Compound  Space group  Method  Remark  Highest Γ-point phonon frequency [cm^-1]
MgMn2GaO6  P1  r2SCAN+U  without LO-TO splitting  645
Ba1 O16 Ta6  Amm2, #38  r²SCAN  has imaginary modes; without LO-TO splitting  895
Ba2 O6 Pr1 Sb1  Fm-3m, #225  r²SCAN  has imaginary modes; without LO-TO splitting  763
F4 In1 Li1  Pbcn, #60  r²SCAN  without LO-TO splitting  572